Simulation summary

## amorphous Si3N4 slab terminated by NH2 (4.3 nm⁻²) and NH (4.3 nm⁻²), surface N atom (bonded to H and 2 Si, and to Al of the adsorbate; 1.0 Å below the adsorbate-free surface's top heavy atom) beside intact adsorbed AlEt3, at a coverage of 0.86/nm²
r2SCAN ΔSCF on r2SCAN+rVV10 geometries results
remark: its lab check passed, but had no case like this; one small patch, and a learned potential made the glass; the surface is metastable, as it has a lower form
N 1s binding energy (referenced to the vacuum level of the adsorbate-free surface, calibrated to one measured line): 401.99 eV
N 1s binding energy shift relative to the substrate peak: 0.97 eV
N 1s core-level shift excluding final-state screening, relative to the same line of the substrate: 0.79 eV
relaxation contribution to the N 1s chemical shift with respect to the substrate peak: 0.18 eV

## Al(CH3)BrCl adsorbed on the (110) facet of Al3Ti with Al as the terminating layer
r2SCAN+rVV10//rev-vdW-DF2 results
remark: the same calculation in rev-vdW-DF2 missed its lab check
ΔE_ads (negative for stable adsorption): -1.92 eV
E_f [Al(s)/HBr(g)/CH4(g)/HCl(g)/H2(g) references]: -3.46 eV

## fluorine-terminated m-HfO2(-111) with a F surface density of 18.3 nm⁻², reaction Hf(PMe3)* + PMe3(g) → Hf(PMe3)2* at a top Hf atom (originally bonded to already come out onto the surface, 6.3 Å from its site, and has 6 F), reconstructed surface, 1.31 nm² cell
RPBE//r2SCAN+rVV10 results
remark: not checked against measurements; a state may be metastable; the surface has many rebuilt forms, and lower ones may exist; the surface is metastable, as it has a lower form
ΔE of ligand uptake: -0.34 eV

## BF* on Mo(321)
RPBE//rev-vdW-DF2 results
remark: the same calculation in rev-vdW-DF2 missed its lab check
reaction energy to form it from the gases BH3, HF and H2: -2.35 eV

## monoclinic hafnia (P21/c), interstitial iron atom (Fe(i)), charge -1, spin 1/2, about C1 symmetry, nucleus: Hf with 7 O at 2.08 to 2.28 Å and 1 Fe at 2.74 Å, 2.74 Å from the atom with the most spin
r2SCAN on HSE06 geometries results
remark: hardly checked against measurements for such a metal; the orbital term is left out, and may be large; the isotropic part lacks core polarization
A_iso(¹⁷⁷Hf): -8.67 MHz
b(¹⁷⁷Hf) in A∥ = a + 2b: -2.39 MHz

## α-quartz SiO2(0001) with a geminal silanol density of 9.7 nm⁻², etch step (*O)2SiF2 + COF2(g) → (*O)SiF3 + *OCOF (COF2 breaking the Si-O back bond), 1.44 nm² slab model
r2SCAN+rVV10 results
remark: charges from the smooth valence density
sum of the Bader charges of the atoms from the gas phase (products adsorbed): -0.27 e

## an O vacancy with added 2 H near the interface of amorphous SiO2 on amorphous InGaZnO4 (model 2), 1.3 Å into the amorphous InGaZnO4 from interface 2
HSE06 results
remark: one site in one model; not checked against measurements
binding energy against dissociation into 2 free H atoms (positive = bound), with charge 0 conserved: 4.24 eV

## amorphous In-Zn oxide (In:Zn = 1:3), Zn atom (neighbours O at 1.89, 1.90, 2.11 and 2.26 Å; nearest metal Zn at 2.85 Å; 3.63 Å from the defect) at interstitial H (charge +1; as a hydroxyl; nearest metals Zn at 2.1 Å, Zn at 2.4 Å, In at 2.6 Å, In at 2.7 Å and Zn at 2.7 Å)
LAK on r2SCAN geometries results
remark: such values missed their lab check; a learned potential made the glass; includes a lasting rearrangement of the glass; the sign means little, as η is near 1
⁶⁷Zn quadrupolar coupling constant C_Q: 39.5 MHz
η (EFG): 0.98